DFT-r2SCAN gives an O atom (bonded to 3 In; 3.74 Å from the defect) at interstitial H (charge +1; as a hydroxyl; nearest metals Ga at 2.5 Å, In at 2.6 Å, In at 2.9 Å, In at 3.0 Å and In at 3.1 Å) in amorphous In-Ga oxide (In:Ga = 3:1) (remark: not checked against measurements; a learned potential made the glass; without the cell's charged background, about 0.2 eV higher per unit of positive charge; with the core hole its sign may differ) an O 1s BE shift (initial state only) vs. mean O BE of the defect-free film of -0.10 eV and a defect-induced initial-state shift in the O 1s binding energy of the same atom of 0.02 eV.
DFT-r2SCAN predicts that an O atom (bonded to 2 In and 1 Ga; 3.34 Å from the defect) at an O vacancy (charge +2; the missing O was bonded to 1 In and 2 Ga; nearest metals Ga at 1.7 Å, Ga at 2.2 Å, In at 2.3 Å, Zn at 3.1 Å and In at 3.3 Å) in amorphous phase of In-Ga-Zn-O with 2:1:1 cation stoichiometry (remark: not checked against measurements; a learned potential made the glass; includes a lasting rearrangement of the glass; without the cell's charged background, about 0.2 eV higher per unit of positive charge; with the core hole its sign may differ) has an O 1s BE shift (initial state only) vs. mean O BE of the defect-free film of -0.22 eV and a defect-induced initial-state shift in the O 1s binding energy of the same atom of 0.05 eV.
DFT-r2SCAN predicts that an O atom (bonded to 1 In, 1 Ga and 2 Zn; 2.91 Å from the defect) at an O vacancy (charge +2; the missing O was bonded to 2 In, 1 Ga and 1 Zn; nearest metals Zn at 2.3 Å, Ga at 2.3 Å, In at 2.4 Å, In at 2.4 Å and Zn at 3.7 Å) in amorphous InGaZnO4 (cooled at 3 K/ps) (remark: not checked against measurements; a learned potential made the glass; without the cell's charged background, about 0.2 eV higher per unit of positive charge; with the core hole its sign may differ) has an O 1s BE shift (initial state only) vs. mean O BE of the defect-free film of 0.12 eV and a defect-induced initial-state shift in the O 1s binding energy of the same atom of 0.21 eV.
DFT-r2SCAN gives an O atom (bonded to 1 In, 1 Ga and 2 Zn; 3.04 Å from the defect) at an O vacancy (charge 0; the missing O was bonded to 2 Ga and 1 Zn; nearest metals Ga at 1.5 Å, Ga at 1.5 Å, Zn at 2.0 Å, Ga at 2.9 Å and Zn at 3.5 Å) in amorphous In-Ga-Zn oxide (In:Ga:Zn = 1:3:2) (remark: not checked against measurements; a learned potential made the glass; with the core hole its sign may differ) an O 1s BE shift (initial state only) vs. mean O BE of the defect-free film of 0.23 eV and a defect-induced initial-state shift in the O 1s binding energy of the same atom of -0.06 eV.
DFT-r2SCAN predicts that an O atom (neighbours Zn at 1.95 Å (which has 4 O), In at 2.11 Å (5 O), In at 2.15 Å (5 O); 2.57 Å from the defect) at interstitial H (charge -1; as H on metal; nearest metals In at 1.8 Å, In at 2.3 Å, In at 2.7 Å, In at 3.0 Å and Ga at 3.2 Å) in amorphous phase of In-Ga-Zn-O with 3:1:1 cation stoichiometry (remark: not checked against measurements; a learned potential made the glass; usually not the lowest form at this charge; without the cell's charged background, about 0.2 eV higher per unit of positive charge; with the core hole its sign may differ) has an O 1s BE shift (initial state only) vs. mean O BE of the defect-free film of -0.50 eV and a defect-induced initial-state shift in the O 1s binding energy of the same atom of -0.78 eV.
DFT-r2SCAN gives an O atom (bonded to 3 Ga; 3.41 Å from the defect) at interstitial H (charge -1; as H on metal; nearest metals Ga at 1.5 Å, In at 2.7 Å, Ga at 2.8 Å, Ga at 3.5 Å and Ga at 3.6 Å) in In-Ga-O in the amorphous phase (In:Ga at. ratio 1:2) (remark: not checked against measurements; a learned potential made the glass; usually not the lowest form at this charge; includes a lasting rearrangement of the glass; without the cell's charged background, about 0.2 eV higher per unit of positive charge; with the core hole its sign may differ) an O 1s BE shift (initial state only) vs. mean O BE of the defect-free film of 0.38 eV and a defect-induced initial-state shift in the O 1s binding energy of the same atom of 0.15 eV.
DFT-r2SCAN gives an O atom (bonded to 3 Ga; 2.58 Å from the defect) at an O vacancy (charge +2; the missing O was bonded to 3 Ga; nearest metals Ga at 1.9 Å, Ga at 2.2 Å, Ga at 2.3 Å, Ga at 3.0 Å and Ga at 3.5 Å) in amorphous Ga-Zn oxide (Ga:Zn = 5:1) (remark: not checked against measurements; a learned potential made the glass; without the cell's charged background, about 0.2 eV higher per unit of positive charge; with the core hole its sign may differ) an O 1s BE shift (initial state only) vs. mean O BE of the defect-free film of 0.02 eV and a defect-induced initial-state shift in the O 1s binding energy of the same atom of 0.01 eV.
DFT-r2SCAN predicts that an O atom (bonded to 2 In and 2 Zn; 3.19 Å from the defect) at an O vacancy with one H 3.5 Å away (charge -1; as H on metal; the missing O was bonded to 1 In and 3 Zn; the metals nearest to the vacant site are Zn at 1.5 Å, Zn at 2.0 Å, Zn at 2.1 Å, In at 2.1 Å and In at 3.5 Å) in In-Zn-O in the amorphous phase (In:Zn at. ratio 1:3) (remark: not checked against measurements; a learned potential made the glass; it may ionize in a larger cell; metals trap two of the electrons, and in HSE06 such forms are almost never as stable as charge +1; without the cell's charged background, about 0.2 eV higher per unit of positive charge; with the core hole its sign may differ) has an O 1s BE shift (initial state only) vs. mean O BE of the defect-free film of -0.28 eV and a defect-induced initial-state shift in the O 1s binding energy of the same atom of 0.01 eV.